r²SCAN+rVV10 predicts that the reaction [C2H3O2]* + Ru(tmm)(CO)3 → [C2H3O2]Ru(tmm)(CO)2* + CO (Ru(tmm)(CO)3 = tricarbonyl(trimethylenemethane)ruthenium) at a full inhibitor layer of acetic acid (bound by AcOH + OH* → C2H3O2* + H2O; 3.4 per nm²) on amorphous WO3 with an OH density of 4.1 nm⁻², as a model of native W oxide (1.46 nm² surface unit cell) (remark: an unconfirmed saddle; one patch of a glass that a learned potential made) has a reacting Ru-O distance at the transition state of 2.68 Å and a reacting Ru-C distance at the transition state of 2.89 Å.
r²SCAN+rVV10 predicts that the reaction Ru(tmm)(CO)3 → Ru(tmm)(CO)2* + CO (Ru(tmm)(CO)3 = tricarbonyl(trimethylenemethane)ruthenium) at a full inhibitor layer of tris(dimethylamino)(methyl)silane (bound by SiMe(NMe2)3 + H* → SiC5H15N2* + C2H7N; 1.4 per nm²) on amorphous SiO2 with 4.1 OH per 100 Å² of surface (1.45 nm² surface unit cell) (remark: one patch of a glass that a learned potential made; the slab has a lower form) has a reacting Ru-O distance at the transition state of 2.89 Å and a reacting Ru-C distance at the transition state of 2.96 Å.
r²SCAN+rVV10 predicts that the reaction Ru(tmm)(CO)3 → Ru(tmm)(CO)2* + CO (Ru(tmm)(CO)3 = tricarbonyl(trimethylenemethane)ruthenium) at a full inhibitor layer of butanal (bound by butanal + H* → C4H9O*; 3.0 per nm²), less one molecule per cell, on hydroxylated monoclinic ZrO2(-111), with 4.5 bridging OH per nm² (1.33 nm² cell) has a reacting Ru-O distance at the transition state of 2.74 Å and a reacting Ru-C distance at the transition state of 2.73 Å.
r²SCAN+rVV10 predicts that the reaction [C5HF6O2]* + Ru(tmm)(CO)3 → [C5HF6O2]Ru(tmm)(CO)2* + CO (Ru(tmm)(CO)3 = tricarbonyl(trimethylenemethane)ruthenium) at a full inhibitor layer of hexafluoroacetylacetone (enol) (bound by Hhfac → C5HO2F6* + ½ H2; 2.7 per nm²) on clean Cu(111) (1.48 nm² surface unit cell) (remark: an unconfirmed saddle) has a reacting Ru-O distance at the transition state of 2.58 Å and a reacting Ru-C distance at the transition state of 2.75 Å.
r²SCAN+rVV10 gives the reaction Ru(tmm)(CO)3 → Ru(tmm)(CO)2* + CO (Ru(tmm)(CO)3 = tricarbonyl(trimethylenemethane)ruthenium) at a full inhibitor layer of (dimethylamino)trimethylsilane (bound by SiMe3(NMe2) + H* → SiC3H9* + C2H7N; 2.7 per nm²), less one molecule per cell, on amorphous Al2O3 with 7.2 OH per 100 Å² of surface (1.11 nm² surface unit cell) (remark: one patch of a glass that a learned potential made; the slab has a lower form) a reacting Ru-O distance at the transition state of 2.71 Å and a reacting Ru-C distance at the transition state of 2.89 Å.
r²SCAN+rVV10 predicts that the reaction [C11H19O2]* + Ru(tmm)(CO)3 → [C11H19O2]Ru(tmm)(CO)2* + CO (Ru(tmm)(CO)3 = tricarbonyl(trimethylenemethane)ruthenium) at a full inhibitor layer of 2,2,6,6-tetramethyl-3,5-heptanedione (enol) (bound by Hthd + NH2* → C11H19O2* + NH3; 1.7 per nm²) on amorphous Si3N4, surface groups: 4.3 NH2/nm² + 4.3 NH/nm² (1.16 nm² surface unit cell) (remark: an unconfirmed saddle; one patch of a glass that a learned potential made; the slab has a lower form) has a reacting Ru-O distance at the transition state of 2.73 Å and a reacting Ru-C distance at the transition state of 2.79 Å.
r²SCAN+rVV10 predicts that the reaction RuO4 → RuO3* + O* at a full inhibitor layer of thiophene (bound by thiophene → C4H4S*; 2.5 per nm²) on clean Ru(0001) (1.57 nm² surface unit cell) (remark: an unconfirmed saddle) has a reacting Ru-O distance at the transition state (shorter of two) of 1.97 Å and a reacting Ru-O distance at the transition state (longer of two) of 2.38 Å.
r²SCAN+rVV10 predicts that the reaction [C4H7O]* + Ru(dmbd)(CO)3 → [C4H7O]Ru(dmbd)(CO)2* + CO (Ru(dmbd)(CO)3 = tricarbonyl(2,3-dimethylbutadiene)ruthenium) at a full inhibitor layer of butanal (bound by butanal → C4H7O* + ½ H2; 5.6 per nm²) on bare TiN(100) (1.78 nm² cell) (remark: a spectator ligand has slipped on or left its metal) has a reacting Ru-O distance at the transition state of 2.37 Å and a reacting Ru-C distance at the transition state of 3.16 Å.
r²SCAN+rVV10 gives the reaction [C2H5O]* + Ru(tmm)(CO)3 → [C2H5O]Ru(tmm)(CO)2* + CO (Ru(tmm)(CO)3 = tricarbonyl(trimethylenemethane)ruthenium) at a full inhibitor layer of ethanol (bound by EtOH + OH* → C2H5O* + H2O; 4.1 per nm²), less one molecule per cell, on amorphous TiO2 with 4.1 OH per nm² (1.46 nm² cell) (remark: an unconfirmed saddle; one patch of a glass that a learned potential made) a reacting Ru-O distance at the transition state of 2.66 Å and a reacting Ru-C distance at the transition state of 2.77 Å.
r²SCAN+rVV10 predicts that the reaction [C2H3O2]* + Ru(tmm)(CO)3 → [C2H3O2]Ru(tmm)(CO)2* + CO (Ru(tmm)(CO)3 = tricarbonyl(trimethylenemethane)ruthenium) at a full inhibitor layer of acetic acid (bound by AcOH → C2H3O2* + ½ H2; 7.4 per nm²), less one molecule per cell, on clean W(110) (1.48 nm² surface unit cell) (remark: an unconfirmed saddle) has a reacting Ru-O distance at the transition state of 2.71 Å and a reacting Ru-C distance at the transition state of 2.63 Å.